Computed values

With r²SCAN+rVV10, we obtain for the etch step (*C)3CH + CH3(g) → (*C)3C• + CH4(g) (CH3• taking H) on diamond(111) with one H on each top C atom (simulation box with 0.88 nm² in-plane area) a C-H distance at the transition state (a bond that the reaction forms) of 1.44 Å, a scissile C–H bond length in the transition structure of 1.31 Å and a lower bound on the magnitude of the TS imaginary frequency of 1470 1/cm.

With r²SCAN+rVV10, we obtain for the reaction SiH2CH3* + H* → SiH2* + CH4(g) (elimination from an adsorbed fragment; the group's CH3 leaves with the other site's H) at two bonded surface atoms (Ge-SiH2CH3 and Ge-H) on H-covered Ge(110) surface, apart from the reacting sites (slab model with a 1.36 nm² lateral cell) a TS distance between the C and H atoms that become bonded of 1.27 Å, a d(Si–C) at the TS (bond cleaved) of 2.13 Å, a d(Ge–H) at the TS (bond cleaved) of 2.03 Å and a lower bound on ν_imag at the transition state of 754 1/cm.